DFT results

Task: estimate the PET-MAD (a learned potential) result for oxygen on the (110) face of niobium after a 2-langmuir dose of O2 at 600 K.
Answer: adsorption energy E_ads of the final O adatoms -5.87 eV and E_ads,avg(O) -5.80 eV

Q: What does HSE06 (VASP) give for O2 on 1 ML Rh/Pt(111) with 3/8 ML coadsorbed oxygen (distant from the pair)?
A: The activation barrier for dissociation of O2 is 0.00 eV, the E_ads(O2, dissociative) is -3.72 eV and the work function before O2 adsorption is 6.32 eV.